Computed values

At the PBEsol level, AlAsGaSb (P3m1) shows a stiffness matrix element C33 of 128.4 GPa and a stiffness matrix element C44 of 27.00 GPa.
According to PBE, Al3CoNiRu (P3m1) has a stiffness matrix element C33 of 350.2 GPa, a stiffness matrix element C44 of 79.79 GPa and a ν_H of 0.283.